formula & symmetry & case & method & remark & result \\
\hline
I atom transfer from adsorbed SiH2I2 to the Si-terminated (112) surface of tetragonal WSi2, leaving SiH2I* & - & - & optB88-vdW//rev-vdW-DF2 & not checked against measurements & energy change of the surface reaction, each species adsorbed on its own -1.41 eV \\
the reaction SiI3N(C(CH3)(NCH(CH3)2))(CH(CH3)2)* → iPr-amd* + SiI3* on Ni/Si-terminated NiSi(111) & - & iPr-amd: N,N'-diisopropylacetamidinate & rev-vdW-DF2 & not checked against measurements; a lower, chelated state may have been missed & energy change of the surface reaction, each species adsorbed on its own -2.52 eV \\
the gas-phase reaction GaCl2(acac) → GaCl(acac) + Cl & - & acac: acetylacetonato & a collision-limit estimate on ωB97M(2)//PBE0-D3(BJ) & not checked against measurements & log10(k∞,max/s⁻¹) at 200 °C -31.0; log10(k∞,max/s⁻¹) at 300 °C -22.6; log10(k∞,max/s⁻¹) at 400 °C -16.6 \\
CHCHO* dissociation into HCO* and CH* on Rh(211) & - & - & harmonic transition-state theory on r2SCAN+rVV10//rev-vdW-DF2 & the same calculation in rev-vdW-DF2 missed its lab check on barriers; the slab's lower magnetic state isn't used & log10 of the forward rate constant in s⁻¹ at 200 °C 4.8; log10 of the forward rate constant in s⁻¹ at 300 °C 6.2; log10 of the forward rate constant in s⁻¹ at 400 °C 7.2; log10 of the reverse rate constant in s⁻¹ at 300 °C, per site at unit coverages -0.8 \\
gas-phase reaction GaCl(NH2)2 → Ga(NH2)2 + Cl & - & - & a collision-limit estimate on CCSD(T)//PBE0-D3(BJ) & not checked against measurements & log10(k∞,max/s⁻¹) at 200 °C -32.3; log10(k∞,max/s⁻¹) at 300 °C -23.8; log10(k∞,max/s⁻¹) at 400 °C -17.8 \\
free pair of neutral zinc and strontium atoms & - & ΔE = E_pair − ΣE_atom, lowest electronic state identified & scalar-relativistic CCSD(T) & not checked against measurements & interaction energy ΔE_int at 3.5 Å 0.037 eV \\
gas-phase dissociative ionization e⁻ + LaMe2(OH) → LaMe(OH)⁺ + CH3 + 2 e⁻ & - & - & r2SCAN-D4//ωB97X-D3(BJ) & not checked against measurements & thermochemical onset at 0 K 7.49 eV \\
OH-terminated α-cristobalite SiO2(101) (single silanols, 4.9 nm⁻²) & - & ordered monolayer of the silanetriol C10H7F17O3Si (O-H* + R-Si(OH)3 → O-Si(OH)2R* + H2O, R = 1H,1H,2H,2H-perfluorodecyl), areal density 2.45 nm⁻², 1-molecule supercell & rev-vdW-DF2 & this kind of calculation missed its lab check; the silanes aren't cross-linked & ML thickness (top atom of uncoated substrate to top atom of film, leaving out H) 10.5 Å \\
free pair of neutral oxygen and thallium atoms & - & lowest-lying state found, rV(r)/(Z_1Z_2) in atomic units & scalar-relativistic r2SCAN & not checked against measurements; lacks spin-orbit coupling, which matters here & ratio of the interatomic potential to the unscreened nuclear Coulomb repulsion at 1.4 Å 0.000994; ratio of the interatomic potential to the unscreened nuclear Coulomb repulsion at 1.5 Å 0.000338; ratio of the interatomic potential to the unscreened nuclear Coulomb repulsion at 1.6 Å -9.82e-05; ratio of the interatomic potential to the unscreened nuclear Coulomb repulsion at 1.8 Å -0.000555 \\
wurtzite ZnO & P63mc & Ti on Zn's site, charge +2, no free-carrier scattering, 1e20 defects/cm³ & PBEsol (partly with r2SCAN force constants) + T-matrix and Boltzmann transport & the same calculation in r2SCAN missed its lab check on dopants that give free carriers; the defect's scattering is probably a little low; the longest shear waves are probably too slow & average rate of phonon scattering by defects at 0.5 THz 0.030 ns⁻¹; average rate of phonon scattering by defects at 1 THz 0.32 ns⁻¹ \\
Σ3(110)/(114)[1-10] asymmetric tilt GB in diamond cubic Si & - & - & HSE06 & not checked against measurements; may depend on the cell's size & interfacial work of separation 2.68 J/m2 \\
monoclinic-phase HfO2(001) capacitor with Ti3AlC(001) electrodes & - & Al atom (bonded to 8 Ti at 2.66 to 2.78 Å and 1 La at 3.31 Å; bonded to the added La; 0.4 Å into the electrode from the electrode's outer plane) at La on Hf's site (2.8 Å into the monoclinic HfO2(001) from the electrode's outer plane) in a stack & LAK ΔSCF on r2SCAN geometries & atoms' shifts narrowly missed their lab check; one small model of the interface; the stack's own moments are left out & XPS binding energy of Al 2p with respect to the Fermi level, calibrated to a single experimental line 71.40 eV \\
bare NiAl (110) substrate & - & surface Ni atom (bonded to 6 Al and 4 Ni, and to F of the adsorbate; 0.2 Å below the adsorbate-free surface's top heavy atom; one of 2 alike) beside reacted SF4 (split into S (on Al and Ni), 2 × F (on Al and Ni) and 2 × F (on Al)), at a coverage of 1.08/nm² & RPBE ΔSCF on r2SCAN+rVV10 geometries & its lab check passed, but had no case like this; other products may be lower & Fermi-referenced Ni 2p3/2 XPS binding energy calibrated to a single measured peak 852.29 eV; Ni 2p3/2 binding energy shift relative to the substrate peak -0.58 eV \\
perovskite-structured NdGaO3 & - & space group Pnma, zero stress, pseudocubic axes with a ≤ b ≤ c & r2SCAN+rVV10 & this method missed its lab check & soft phonon frequency for polarization along a 180 cm-1; b-axis soft-mode frequency 177 cm-1; frequency of the c-polarised soft phonon 177 cm-1; relative contribution of the soft mode to the lattice dielectric constant along a 0.28; proportion of the ionic dielectric response along b arising from the soft phonon 0.12; ratio of the soft-mode dielectric strength to the ionic permittivity along c 0.12 \\
wurtzite AlN with 25% Er on the cation sublattice & - & zero external stress, random alloy modelled by one Al36Er12N48 SQS & r2SCAN & not checked against measurements & cell parameter a 3.279 Å; c-axis lattice parameter 5.119 Å \\
gaseous GaH3(PMe3) & - & name: trihydrido(trimethylphosphine)gallium & ωB97M-V without VV10//ωB97X-D3(BJ) & - & total dipole moment 5.83 D \\
gold & Fm-3m & free-standing 3.1 nm thick (111) film, conduction along [1-21] at 300 K, 13 atomic planes thick & PBEsol on rescaled r2SCAN geometries & not checked against measurements & conductance per unit width in the ballistic limit 33.7 G₀/nm; ballistic conductance per unit area 0.853 ×10¹⁵ S/m²; ratio of ballistic conductance per cross-sectional area to that of the bulk 0.966; conductivity normalised by its bulk value at the same constant τ 0.947 \\
chlorine-on-oxygen substitutional defect in amorphous indium-gallium-zinc oxide (In:Ga:Zn molar ratio of 1:3:2) & - & mean across sites & HISS & a learned potential made the glass; not checked against measurements & reaction energy Er for occupying the vacant O site from ½Cl2 (charge state going from 0 to +1, electron chemical potential at the CBM, negative if downhill) -0.85 eV; reaction energy Er for occupying the vacant O site from ½Cl2 (charge state going from +2 to +1, electron chemical potential at the CBM, negative if downhill) -2.26 eV \\
NbN & Fm-3m & in tension along [111], other stresses relaxed & r2SCAN & in r2SCAN the structure is unstable, or nearly so, even before it's strained & ε_trans (⊥ load, ⊥ [1-10]) at ε_axial = +45% -8.7 %; ε_trans (⊥ load, ⊥ [1-10]) at ε_axial = +47.5% -8.8 %; ε_trans (⊥ load, ⊥ [1-10]) at ε_axial = +50% -9.0 %; ε_trans (⊥ load, ⊥ [1-10]) at ε_axial = +52.5% -9.1 %; ε_trans (⊥ load, ⊥ [1-10]) at ε_axial = +55% -9.2 %; ε_trans (⊥ load, ⊥ [1-10]) at ε_axial = +57.5% -9.2 % \\
gas-phase dissociative ionization e⁻ + BMe(OH2) → B(OH2) + CH3⁺ + 2 e⁻ & - & - & CCSD(T)//ωB97X-D3(BJ) & not checked against measurements & thermochemical onset at 0 K 13.72 eV \\
Si-O bond-breaking step for hydrogen silsesquioxane (cluster model SiH(OH)2-OSiH3) reacting with HF in water & - & 3 additional explicit water molecules, 1 M etchant, associative mechanism & ωB97M-V/SMD//B3LYP-D4 & this method missed its lab check & electronic energy of the reactant complex relative to the isolated reactants -37.7 kJ/mol; electronic energy of the first transition state (Si–F bond formation with hydrogen transfer) with respect to the isolated reactants -4.8 kJ/mol; first-intermediate (adduct) electronic energy relative to the free reactants -30.0 kJ/mol; ΔE_elec of the H-transfer transition state TS2 vs. separated reactants -20.1 kJ/mol; E_elec rel. to isolated reactants (2nd intermediate, adduct) -29.0 kJ/mol; electronic energy of TS3 (Si-O bond cleavage) relative to the separated reactants -27.3 kJ/mol \\
Al_6 cluster on monolayer MoS2 & - & adsorbed without reacting with the surface & PBEsol & the same calculation in r2SCAN+rVV10 missed its lab check; a larger cell may hold a lower, longer shape & energy of the heaped or upright form less the flat-lying form -0.76 eV \\
B solute atom in the Σ9 (221)/[1-10] symmetric tilt GB of face-centred cubic Ir & - & in the boundary plane on an Ir site, 1 solute per 0.89 nm² & r2SCAN & this method missed its lab check & solute segregation energy, referenced to an interstitial site in bulk Ir (negative values favour segregation) -0.35 eV \\
α-gallium oxide & - & interstitial Li (Li(i)), in the q = +1 charge state & r2SCAN & - & Li self-force constant along the softest principal axis 3.6 eV/Å²; Li self-force constant in the principal direction of intermediate stiffness 3.6 eV/Å²; on-site force constant of Li along the stiffest direction 13.7 eV/Å² \\